Sr8SnPbO12 [R-3, no. 148]
functional: PBEsol
median ħω of optical transitions: 7.907 eV